DFT results

clean W(110), tetrakis(dimethylamido)hafnium adsorbed on a full inhibitor layer of aniline (bound by aniline → C6H6N* + ½ H2; 2.7 per nm²), 1.48 nm² cell, gas at 10 Pa
functional: transition-state theory on optB88-vdW//r²SCAN+rVV10
remark: not checked against measurements; with estimated vibrations
log10 of the equilibrium site occupancy (fraction of sites) by the intact molecule at 250 °C, neglecting reactions: -5.3

amorphous SiO₂ with 4.1 OH per 100 Å² of surface, bis(ethylcyclopentadienyl)ruthenium adsorbed on a full inhibitor layer of phenol (bound by phenol + OH* → C6H5O* + H2O; 4.1 per nm²), less one molecule per cell,, 1.45 nm² cell, gas at 10 Pa
functional: transition-state theory on r²SCAN+rVV10
remark: not checked against measurements; one patch of a glass that a learned potential made; the slab has a lower form; with estimated vibrations
log10 of the equilibrium site occupancy (fraction of sites) by the intact molecule at 250 °C, neglecting reactions: -6.4

bare Cu(111), HfI4 adsorbed on a full inhibitor layer of butylphosphonic acid (bound by BuPO3H2 → PC4H10O3* + ½ H2; 5.4 per nm²), less one molecule per cell,, 1.48 nm² cell, gas at 10 Pa
functional: transition-state theory on r²SCAN+rVV10
remark: not checked against measurements; the reference layer relaxed to a lower form; with estimated vibrations
log10 of the equilibrium site occupancy (fraction of sites) by the intact molecule at 250 °C, neglecting reactions: -11.1

clean Pt(111), H2 adsorbed on a full inhibitor layer of acetylacetone (enol) (bound by Hacac → C5H7O2* + ½ H2; 2.4 per nm²), 1.67 nm² cell, gas at 10 Pa
functional: transition-state theory on r²SCAN+rVV10
remark: this method missed its lab check on layers' densities and losses
log10 of the equilibrium site occupancy (fraction of sites) by the intact molecule at 250 °C, neglecting reactions: -7.1

clean (100) surface of TiN, Mo(CO)6 adsorbed on a full inhibitor layer of trichloro(propyl)silane (bound by Si(nPr)Cl3 → SiC3H7Cl2* + Cl*; 1.7 per nm²), less one molecule per cell,, 1.78 nm² cell, gas at 10 Pa
functional: transition-state theory on optB88-vdW//r²SCAN+rVV10
remark: not checked against measurements; its electronic state is in doubt; with estimated vibrations
log10 of the equilibrium site occupancy (fraction of sites) by the intact molecule at 250 °C, neglecting reactions: -1.8

amorphous HfO2 with 6.7 OH per nm², trichloro(cyclopentadienyl)hafnium adsorbed on a full inhibitor layer of acetic acid (bound by AcOH + OH* → C2H3O2* + H2O; 6.7 per nm²), less one molecule per cell,, 1.19 nm² cell, gas at 10 Pa
functional: transition-state theory on optB88-vdW//r²SCAN+rVV10
remark: not checked against measurements; one patch of a glass that a learned potential made; with estimated vibrations
log10 of the equilibrium site occupancy (fraction of sites) by the intact molecule at 250 °C, neglecting reactions: -2.5

clean Ru(0001), H2 adsorbed on a full inhibitor layer of butanoic acid (bound by nPrCOOH → C4H7O2* + ½ H2; 6.3 per nm²), 1.57 nm² cell, gas at 10 Pa
functional: transition-state theory on rev-vdW-DF2//r²SCAN+rVV10
remark: r2SCAN+rVV10 missed its lab check on layers' densities and losses
log10 of the equilibrium site occupancy (fraction of sites) by the intact molecule at 250 °C, neglecting reactions: -7.7

bare C54-TiSi2(001), (2,4-dimethylpentadienyl)(ethylcyclopentadienyl)ruthenium adsorbed, 1.57 nm² cell, gas at 10 Pa
functional: transition-state theory on r²SCAN+rVV10
remark: not checked against measurements; the adsorbed molecule has a nearly broken bond; the slab has a lower form
log10 of the equilibrium site occupancy (fraction of sites) by the intact molecule at 250 °C, neglecting reactions: 0.0